Simulation summary

According to HSE06, LaMgFeSnO$_{6}$ (space group Pc) has an optical permittivity ε$_{opt}$ of 4.43, an index of refraction of 2.11, a Δn of 0.019, a R (below E$_{g}$) of 0.127 and an electronic polarizability α$_{e}$ of 15.1 Å³ per formula unit.